Computed values

Task: estimate the DFT (PBEsol) result for the (101) surface of AlSF [P42/mmc].
Answer: surface energy 0.7 J/m²

Task: estimate the r2SCAN meta-GGA result for the (101) facet of MgV4O8 [Imm2].
Answer: surface energy 1.0 J/m²